First-principles data

DFT-r2SCAN run on Ta4Ti4W3 [C2/m] finished: min. internuclear distance = 2.693 Å
DFT-HSE06 run on AuLiS2 [C2/m], (100) face, 13.4 Å thick film (remark: doubtful: two programs disagree under PBEsol) finished: min. internuclear distance = 2.351 Å
DFT-r2SCAN run on AgInSn [P2/m] finished: min. internuclear distance = 2.973 Å
DFT-PBEsol run on Mn3Sn2 [R-3m], (10-11) surface, 4.5 Å film (remark: not the ground state; doubtful: the cells may be in different spin or electronic states, so their differences needn't come from the stated change) finished: min. internuclear distance = 2.351 Å
DFT-HSE06 run on BeAs2 [P21/c] finished: min. internuclear distance = 2.217 Å
DFT-r2SCAN run on NiAu5 [C2/m] finished: min. internuclear distance = 2.643 Å
DFT-r2SCAN run on Al3Sr2Zn [Cm] finished: min. internuclear distance = 2.718 Å
DFT-r2SCAN run on IrO5Ti2 [C2/m] finished: min. internuclear distance = 1.837 Å
DFT-r2SCAN run on Pb5SnS6 [P2/m] finished: min. internuclear distance = 2.934 Å
DFT-r2SCAN run on In2PdSc [C2/m] finished: min. internuclear distance = 2.772 Å
DFT-r2SCAN run on CuPdSr3 [P21/m] finished: min. internuclear distance = 2.582 Å
DFT-r2SCAN run on InIrO4 [P2/c] finished: min. internuclear distance = 1.910 Å
DFT-HSE06 run on K2O5S2 [P21/m] finished: min. internuclear distance = 1.465 Å
DFT-r2SCAN run on AuBiSe3Sr [P21/m] finished: min. internuclear distance = 2.593 Å
DFT-r2SCAN run on Co3Pd2Pt [C2/m] finished: min. internuclear distance = 2.542 Å
DFT-r2SCAN run on Pt3Pd2Ga [C2/m] finished: min. internuclear distance = 2.636 Å
DFT-HSE06 run on LuTaO4 [C2/m] finished: min. internuclear distance = 1.819 Å
DFT-PBEsol run on AsBiTe3 [P21/m] finished: min. internuclear distance = 2.770 Å
DFT-r2SCAN run on CO5Ti4 [C2/m] finished: min. internuclear distance = 1.906 Å
DFT-HSE06 run on RbSnCl3 [P21/m] finished: min. internuclear distance = 2.501 Å
DFT-r2SCAN run on AsGeW [C2/m] finished: min. internuclear distance = 2.428 Å
DFT-HSE06 run on Ag2Na2Se4Th [C2/m] finished: min. internuclear distance = 2.642 Å
DFT-HSE06 run on Ag2HgS3SiTe [Cm] finished: min. internuclear distance = 2.130 Å
DFT-HSE06 run on Cu2CdSiS3Se [Cm] finished: min. internuclear distance = 2.143 Å